* La2S3 (space group C2/m): r2SCAN+rVV10 nearest neighbours (La–S) 2.85 Å
* Ra2PbSbO6 (space group Fm-3m): r2SCAN meta-GGA nearest neighbours (Sb–O) 2.01 Å, nearest neighbours (Pb–O) 2.30 Å, nearest neighbours (Ra–O) 3.05 Å